the gas-phase dissociative ionization e⁻ + BCl(OEt) → B(OEt) + Cl⁺ + 2 e⁻ was studied in r2SCAN-D4//ωB97X-D3(BJ) (remark: not checked against measurements), where its reaction threshold energy from thermochemistry at 0 K equals 16.57 eV.
the gas-phase dissociative electron attachment e⁻ + Rh(C2H4)(CO) → Rh(C2H4)⁻ + CO was studied in CCSD(T)//ωB97X-D3(BJ) (remark: not checked against measurements), where its reaction threshold energy from thermochemistry at 0 K equals 1.15 eV.